Computed values

Task: estimate the r2SCAN meta-GGA result for a Si$_{\mathrm{Al}}$ center (site 1 of 3) in ordered In$_{0.625}$Al$_{0.375}$As (No. 160) (site fraction 1/9) (remark: doubtful).
Answer: total magnetic moment per cell 0.375 Bohr magnetons and largest atomic spin magnetic moment 0.074 Bohr magnetons